Calculations on O4Rb3Tc (space group I-42m) (+2% uniaxial strain along [100], other dimensions held) with HLE17 yield a conduction-band effective mass of 2.85 m_0. Calculations on Rb2S4SeTe (space group P1) (+1.2% uniaxial strain along [001]) with r2SCAN+D3(BJ)-ATM yield a conduction-band effective mass of 0.82 m_0. Calculations on InK2O4Sc (space group P-6m2) (+1% biaxial strain in the (0001) plane) with r²SCAN yield a conduction-band effective mass of 0.50 m_0. With r²SCAN, we obtain for La2ScGaO6 (space group C2/m) (on the lattice of La2ScAlO6) a conduction-band effective mass of 0.95 m_0. Calculations on β-nickel(II) oxalate with MS-PBEl (remark: doubtful) yield a conduction-band effective mass of 2.85 m_0. With HSE06, we obtain for Ca4SeSr2Te5 (space group C2/m) (-1% uniaxial strain along [010]) (remark: doubtful) a conduction-band effective mass of 0.34 m_0. With GGA-PBEsol, we obtain for KNaSr2Cl6 (space group R3) (+1.5% uniaxial strain along [11-20]) a conduction-band effective mass of 0.43 m_0. Calculations on C5H13N3O3 (space group P-1) (-1% biaxial strain in the (001) plane) with rVV10 (remark: doubtful: the cell isn't fully relaxed) yield a conduction-band effective mass of 8.44 m_0. Calculations on C6Cl2N4S2 (space group P21/c) with HSE06+D3 (remark: doubtful) yield a conduction-band effective mass of 3.98 m_0. With HISS, we obtain for C4H12Sn (space group Pnma) a conduction-band effective mass of 0.54 m_0. With LDA, we obtain for Ag2BeHfS4 (space group I-42m) (remark: doubtful) a conduction-band effective mass of 3.10 m_0. With LDA, we obtain for Kr (space group Fm-3m) (at 6 GPa) a conduction-band effective mass of 0.32 m_0. Measurements on Kr (solid, Fm-3m) at ambient pressure find an electron mass of 0.5 m_e (from Wannier series of methyl iodide impurity, impurity absorption spectra). Calculations on half-Heusler TiPtGe (space group F-43m) with SCAN+rVV10 yield a conduction-band effective mass of 0.57 m_0. With EV93, we obtain for HgMg2S2Se (space group R3m) a conduction-band effective mass of 0.19 m_0. Calculations on InAl2GaP3Sb (space group Imm2) with GGA-PBEsol yield a conduction-band effective mass of 0.17 m_0. With TASK, we obtain for KNaRbSb (space group P-3m1) a conduction-band effective mass of 0.27 m_0. Calculations on AlGa7Se6Te2 (space group P3m1) (-2% uniaxial strain along [1-100]) with GLLB-SC yield a conduction-band effective mass of 0.44 m_0. Calculations on As3N5 (space group C2/c) with GGA-PBEsol yield a conduction-band effective mass of 0.34 m_0. Calculations on Cd2Se3TeZn2 (space group C2) (+1% biaxial strain in the (001) plane) with HSE06 yield a conduction-band effective mass of 0.11 m_0. Calculations on Ag2BaO3SeSi (space group Cmm2) with GGA-PBEsol (remark: doubtful: the gap is so narrow that the bands may be inverted) yield a conduction-band effective mass of 0.31 m_0. Calculations on In2N5Sc2Y (space group C2/c) with r²SCAN yield a conduction-band effective mass of 0.71 m_0. With BLYP, we obtain for SnCd3SeTe3 (space group R3m) a conduction-band effective mass of 0.13 m_0. Calculations on Sr2GeO2Te2 (space group C2/m) with MGGAC yield a conduction-band effective mass of 1.32 m_0. With rVV10, we obtain for C12H10Cl2HgN2O4 (space group P-1) a conduction-band effective mass of 5.46 m_0.